When a neutral Mo vacancy (next to 3 Se and 3 Te) in Mo2SSe2Te in P3m1 (under +1.6% of biaxial strain in the (0001) plane, 24-atom cell, from the pure elements) is calculated with PBE+D3(BJ), the formation enthalpy is 3.81 eV.
We ran LDA on a neutral B vacancy (site 1 of 2) in BN in P-6m2 (48-atom cell, B-rich) (remark: doubtful: it includes the strain energy of another functional's geometry) and found that its formation enthalpy is 10.65 eV.
When a neutral O interstitial in MnRhP4 in P2/m (24-atom cell, from the pure elements) is calculated with r²SCAN (remark: doubtful: it includes the strain energy of another functional's geometry), the formation enthalpy is 1.71 eV.
We ran r²SCAN on the neutral O interstitial (O_i) in YPtBi in R3m, rhombohedral (biaxially strained by -1.5% in the (111) plane, supercell of 24 atoms, pure-element chemical potentials) (remark: doubtful: it includes the strain energy of another functional's geometry) and found that its formation enthalpy is -1.50 eV.
When a neutral Se self-interstitial (Se_i) in Ti5Se4 in I4/m, tetragonal (27-atom host supercell, Ti-rich regime) is calculated with r²SCAN, the formation enthalpy is 5.62 eV.
When neutral antisite S on the Te sublattice (S_Te) (site 2 of 3) in ordered GaTe0.75S0.25 in P3m1, trigonal (32-atom supercell, referenced to the pure elements) is calculated with PBEsol+D3(BJ) (remark: doubtful: it includes the strain energy of another functional's geometry), the formation enthalpy is -0.66 eV.
We ran LAK on neutral antisite vanadium on the Y sublattice in wakefieldite (YVO4) (36-atom supercell, referenced to the pure elements) (remark: doubtful: it includes the strain energy of another functional's geometry) and found that its formation enthalpy is 5.00 eV.
We ran LDA on a neutral Li monovacancy (V_Li) in Li2Mg4PtNi in R-3m, rhombohedral (32-atom supercell, referenced to the pure elements) (remark: doubtful: it includes the strain energy of another functional's geometry) and found that its formation enthalpy is 0.83 eV.